Computed values

| crystal | space group | case | method | remark | result | experiment |
|---|---|---|---|---|---|---|
| rocksalt TmSb | - | - | LDA | - | net magnetic moment μ 0.83 μB per atom | - |
| W2MoTe6 | P3m1 | - | r2SCAN+rVV10 | - | volumetric mass density 8.759 g cm⁻³; average nearest-neighbor distance 2.722 angstrom; lattice constant a 3.544 angstrom; unit-cell edge length c 21.43 angstrom; avg. NN distance at the Te site (3 neighbors) 2.722 angstrom | - |
| Ba2TaIrO6 | P4/mmm | +1.5% biaxial strain in the (001) plane | r2SCAN | - | lattice constant a 4.170 angstrom; unit-cell edge length c 7.981 angstrom; volumetric mass density 8.898 g cm⁻³; average nearest-neighbor distance 2.173 angstrom; shortest Ta nearest-neighbour distance 1.934 angstrom; longest Ta–neighbour distance in the first coordination sphere 2.085 angstrom | - |
| Ni2Ag3Cu2Ga | Pmmm, orthorhombic | -3% (001) biaxial strain | PBE | - | atomic volume 13.9 A^3/atom | - |
| Mn3Ir | P63/mmc | +3% uniaxial strain along [1-100] | PBE | - | lattice constant a 5.272 angstrom; unit-cell edge length c 4.015 angstrom; volumetric mass density 12.52 g cm⁻³; average nearest-neighbor distance 2.457 angstrom; shortest Mn nearest-neighbour distance 2.412 angstrom; longest Mn–neighbour distance in the first coordination sphere 2.831 angstrom | unstrained Mn3Ir (L12 (AuCu3 type), Pm-3m): density 11070 kg/m³ |
| ordered Hf0.25Zr0.75O2 | P-4m2, tetragonal | - | PBE | - | calculated band gap 4.13 eV | - |
| ordered YGa0.5Al0.5O3 | Cm, monoclinic | - | PBE | - | electron effective mass m* 0.47 m₀ | - |
| WP | P-6m2 | - | PBE | - | near-Fermi-level density of states (DOS, window half-width ≈ 0.2 eV) 0.391 states/eV per atom; average Fermi velocity 6.704 10⁵ m/s | - |
| Tl3SbTe3 | R3m | - | MACE-MPA-0 (machine-learned potential) | doubtful: it relaxed to a cell whose proportions differ from the given one's by over 8% | atomic volume 38.5 A^3/atom | - |
| NbSe2 | - | two-dimensional crystal, in the NbS2 lattice | PBEsol | - | lowest zone-centre optic mode frequency (negative when imaginary) 131.2 cm^-1 | - |
| CsCl-type TiFe | - | +1.2% (001) biaxial strain | LDA | - | near-Fermi-level density of states (DOS, window half-width ≈ 0.2 eV) 0.336 states/eV per atom; average Fermi velocity 4.314 10⁵ m/s | - |
| SiC7 | P-43m, cubic | +1.6% (001) biaxial strain | PBEsol | - | calculated minimum direct band gap 2.359 eV | - |
| Ni2In3 | P-3m1, trigonal | +1% (0001) biaxial strain | PBE | - | calculated band gap 0.00 eV | - |
| B2NP | R3m, rhombohedral | +1% (0001) biaxial strain | PBE | - | strain energy Es 2.636 meV atom⁻¹; average in-plane stress (tensile positive) 4.867 GPa | - |
| ScCuF4 | R-3m, rhombohedral | - | PBE | - | ΔHf -2.78 eV atom⁻¹ | - |
| Cd5ZnS5Se | P2, monoclinic | - | r2SCAN | - | electron effective mass m* 0.15 m₀ | - |